DFT results

formula; space group; functional; result
VNi8; I4/mmm, No. 139; r2SCAN; lowest zone-center optical phonon frequency (negative if imaginary) 180.4 cm-1
Zr2AuGa; I4/mmm, No. 139; PBEsol; "lowest zone-center optical phonon frequency (negative if imaginary) 90.28 cm-1; e-ph resistivity at room temperature (I ∥ ab) 23.05 μΩ cm; phonon contribution to the c-axis resistivity at room temperature 47.37 μΩ cm; EPC constant λ 0.650; electron mean free path λ (300 K) 3.371 nm"
Al7NP6; I-4m2, No. 119; r2SCAN; lowest zone-center optical phonon frequency (negative if imaginary) 84.42 cm-1
ZrNi6Si4; P-6m2, No. 187; PBEsol; lowest zone-center optical phonon frequency (negative if imaginary) 108.8 cm-1